| Crystal | Space group | Case | Functional | Result | observed |
|---|---|---|---|---|---|
| trigonal ReMoSSe₃ | P3m1 | at p = 2 GPa | PBE+D3(BJ) | lattice constant a 3.212 Å; lattice constant c 12.24 Å; density 8.366 g/cm³; mean distance to the nearest neighbour 2.472 Å; shortest distance from Re to its first shell of neighbours 2.367 Å; longest distance from Re to its first shell of neighbours 2.560 Å | - |
| tetragonal Al₃Pd₃Sc₂ | P4̄m2 | - | DFT-PBEsol | lattice constant a 3.914 Å; lattice constant c 8.422 Å; density 6.307 g/cm³; mean distance to the nearest neighbour 2.768 Å; shortest distance from Sc to its first shell of neighbours 2.768 Å; longest distance from Sc to its first shell of neighbours 2.910 Å | - |
| Ru3PtNi3Ge4 | P3m1 | -2.25% biaxial strain in the (0001) plane | DFT-PBEsol | lattice constant a 3.919 Å; lattice constant c 11.15 Å; density 10.80 g/cm³; mean distance to the nearest neighbour 2.392 Å; shortest distance from Ge to its first shell of neighbours 2.265 Å; longest distance from Ge to its first shell of neighbours 2.799 Å | - |
| tetragonal Cd₃Mg₂O₅ | I4̄m2 | at p = 12 GPa | DFT-PBE | lattice constant a 3.322 Å; lattice constant c 24.54 Å; density 5.713 g/cm³; mean distance to the nearest neighbour 2.026 Å; mean distance from the Cd site to its 4 nearest neighbours 2.157 Å | - |
| Sr3MnPtO6 | R-3c | - | PBE+U | lattice constant a 9.747 Å; lattice constant c 11.44 Å | - |
| Sc₂Ge₂S₅ | - | sheet | DFT-PBE | lattice constant a 3.787 Å; mean distance to the nearest neighbour 2.609 Å; height between the outermost atoms 12.18 Å | - |
| orthorhombic NiPtCoFe | Pmmm | biaxial ε_∥ = +0.8%, (010) plane | DFT-PBEsol | lattice constant a 3.612 Å; lattice constant b 3.574 Å; lattice constant c 3.714 Å; density 12.77 g/cm³; mean distance to the nearest neighbour 2.541 Å; shortest distance from Co to its first shell of neighbours 2.541 Å | - |
| hexagonal Cu₃S₂Se | P6̄m2 | - | DFT-PBEsol | lattice constant a 3.802 Å; lattice constant c 16.59 Å; density 5.336 g/cm³; mean distance to the nearest neighbour 2.241 Å | - |
| tetragonal Os₄RbCsO₁₂ | I4̄m2 | biaxial ε_∥ = -1%, (001) plane | DFT-PBEsol | lattice constant a 7.086 Å; lattice constant c 10.19 Å; density 7.605 g/cm³; mean distance to the nearest neighbour 2.020 Å; shortest distance from O to its first shell of neighbours 1.866 Å; strain normal to the (001) plane 0.788 % | - |
| tetragonal Pd₂BaPSb | P4mm | biaxial ε_∥ = +1%, (001) plane | DFT-PBE | lattice constant a 4.452 Å; lattice constant c 6.080 Å; density 6.930 g/cm³; mean distance to the nearest neighbour 2.711 Å; shortest distance from Sb to its first shell of neighbours 2.693 Å; longest distance from Sb to its first shell of neighbours 2.765 Å | - |
| trigonal platinum ditelluride | P3̄m1 | +2% uniaxial strain parallel to [0001] | r2SCAN+D3(BJ) | lattice constant a 4.030 Å; lattice constant c 5.349 Å; density 9.941 g/cm³; mean distance to the nearest neighbour 2.699 Å; shortest distance from Pt to its first shell of neighbours 2.699 Å; longest distance from Pt to its first shell of neighbours 2.699 Å | unstrained PtTe2 (CdI2 type, P-3m1): a = 4.023, c = 5.22 Å (single crystal), density 9.8 g/cm³ (single crystal, slightly Pt-deficient, trace S, hydrostatic weighing) |
| tetragonal HfPbSc₂O₆ | P4/mmm | - | DFT-PBE | lattice constant a 3.947 Å; lattice constant c 8.272 Å; density 7.367 g/cm³; mean distance to the nearest neighbour 2.147 Å | - |
| trigonal CoFeSi | P3̄m1 | biaxial ε_∥ = +2.4%, (0001) plane | DFT-PBE | lattice constant a 4.040 Å; lattice constant c 4.802 Å; density 6.990 g/cm³; mean distance to the nearest neighbour 2.386 Å; shortest distance from Si to its first shell of neighbours 2.378 Å; longest distance from Si to its first shell of neighbours 2.904 Å | - |
| hexagonal ZnZrP | P6̄2m | -1.2% uniaxial strain parallel to [0001] | DFT-PBE | lattice constant a 6.770 Å; lattice constant c 3.658 Å; density 6.435 g/cm³; mean distance to the nearest neighbour 2.560 Å; shortest distance from Zn to its first shell of neighbours 2.531 Å; longest distance from Zn to its first shell of neighbours 2.551 Å | - |
| NaInS2 | R-3m | +3% biaxial strain in the (0001) plane | DFT-PBEsol | lattice constant a 3.914 Å; lattice constant c 19.48 Å; density 3.893 g/cm³; mean distance to the nearest neighbour 2.727 Å; shortest distance from In to its first shell of neighbours 2.667 Å; longest distance from In to its first shell of neighbours 2.667 Å | unstrained NaInS2 (α-NaFeO2 type, R-3m): a = 3.803, c = 19.89 Å (X-ray diffraction) |
| Mg4TeSe3 | R3m | -1% biaxial strain in the (0001) plane | DFT-PBE | lattice constant a 4.283 Å; lattice constant c 42.81 Å; density 3.382 g/cm³; mean distance to the nearest neighbour 2.614 Å; shortest distance from Se to its first shell of neighbours 2.593 Å; longest distance from Se to its first shell of neighbours 2.612 Å | - |